H_i in a melt-quenched a-InGaZnO4 model, dT/dt = -270 K/ps during the quench, 168-atom model no. 4 by HSE06 + transition-state theory with r2SCAN prefactors (remark: a learned potential made the glass; the activation energy is too high, to judge by measurements; the highest saddle's energy is only estimated) → activation energy for defect diffusion (charge +1, 100–400 °C) 1.39 eV, log10 of the diffusion prefactor in cm²/s (charge +1, 100 to 400 °C) -1.9
interstitial hydrogen in amorphous indium gallium zinc oxide (In:Ga:Zn = 1:2:1), 171-atom model no. 3 by HSE06 + transition-state theory with r2SCAN prefactors (remark: a learned potential made the glass; the activation energy is too high, to judge by measurements) → activation energy for defect diffusion (charge +1, 100–400 °C) 1.27 eV, log10 of the diffusion prefactor in cm²/s (charge +1, 100 to 400 °C) -1.0